HSE06 hybrid DFT predicts that CdZnSeTe (space group P3m1) (-1.5% biaxial strain in the (0001) plane) has a calculated lowest direct band-gap energy E_dir of 1.021 eV, an energy relative to the unstrained structure of 3.607 meV per atom and an average in-plane stress (tensile positive) of -1.353 GPa.
PBEsol+D3(BJ) predicts that tetragonal Cl2 Rb1 (space group I4/mmm, tetragonal) has a calculated lowest direct band-gap energy E_dir of 2.156 eV.
PBEsol+D3(BJ) predicts that triclinic Ga2 S1 Se3 Zn1 (space group P1, triclinic) has a volume of 22 A^3/atom.
mBEEF predicts that tetragonal Mg3 Sc1 Y2 (space group P4/mmm, tetragonal) has a near-Fermi-level density of states (DOS, window half-width ≈ 0.2 eV) of 1.104 states/eV per atom.
DFT (PBEsol) gives rhombohedral Gd6 O12 Te1 (space group R-3, rhombohedral) a hole eff. mass (directional harmonic avg.) of 2.008 mₑ, a Hill-averaged shear modulus G_H of 67.67 GPa, a Young's modulus (Voigt–Reuss–Hill average) of 176.0 GPa, an elastic stiffness c11 of 235.6 GPa, an elastic stiffness c12 of 114.4 GPa and an elastic stiffness c13 of 93.76 GPa.
r2SCAN meta-GGA predicts that tetragonal As1 Pd5 Zn1 (space group P4/mmm, tetragonal) (in the unit cell of MgPd5As) has a nearest-neighbor distance averaged over all atoms of 2.589 Å and an average Zn-site bond length (12 nearest neighbors) of 2.796 Å.
r2SCAN+SOC predicts that orthorhombic C2 N2 Nb1 Zr3 (space group Cmmm, orthorhombic) has a formation energy from the elements of -1.4 eV atom⁻¹.
DD-r2SCANH+SOC predicts that monoclinic F1 Mg1 O2 Sb1 (space group P2_1/m, monoclinic) has a calculated VBM–CBM gap of 5.6 eV.
HSE06 hybrid DFT gives orthorhombic Hf1 O4 Zn2 (space group Cmmm, orthorhombic) a lowest ω_opt(Γ) (< 0 if imaginary) of 75.71 1/cm.
r2SCAN meta-GGA predicts that tetragonal Au1 Cu1 Li1 P1 Se4 (space group I-4, tetragonal) has a formation energy from the elements of -0.4 eV atom⁻¹.
r2SCAN meta-GGA gives SrRuNi (space group Imma) (remark: without LO-TO splitting) a highest optical phonon frequency at Γ of 218 1/cm.
DFT-LDA gives trigonal As1 H1 K1 Na1 (space group P3m1, trigonal) a hole eff. mass (directional harmonic avg.) of 0.835 mₑ.